At the r2SCAN meta-GGA level, La2AgO2 (space group I4/mmm) shows an electric field gradient (EFG) V_zz at oxygen nuclei of 0.47 ×10²¹ V/m², an asymmetry parameter of the electric field gradient at O of 0.00, a magnitude of e²qQ/h at the O site of 0.291 MHz and an O NQR frequency ν_NQR (highest line) of 0.087 MHz.
According to r2SCAN+rVV10, PbIF (space group P4/nmm) has an electric field gradient (EFG) V_zz at fluorine nuclei of -0.47 ×10²¹ V/m² and an asymmetry parameter of the electric field gradient at F of 0.00.
According to r2SCAN+rVV10, C4H10AuO2PSe2 (space group Iba2, no. 45) has an electric field gradient (EFG) V_zz at phosphorus nuclei of -2.14 ×10²¹ V/m² and an asymmetry parameter of the electric field gradient at P of 0.80.
At the r2SCAN meta-GGA level, Ho1 Na1 O8 Pd6 (space group Pm-3, no. 200) shows an electric field gradient (EFG) V_zz at sodium nuclei of 0.00 ×10²¹ V/m², an electric field gradient (EFG) V_zz at holmium nuclei of 0.00 ×10²¹ V/m², an electric field gradient (EFG) V_zz at oxygen nuclei of -11.8 ×10²¹ V/m², an asymmetry parameter of the electric field gradient at O of 0.00, a magnitude of e²qQ/h at the O site of 7.32 MHz and an O NQR frequency ν_NQR (highest line) of 2.20 MHz.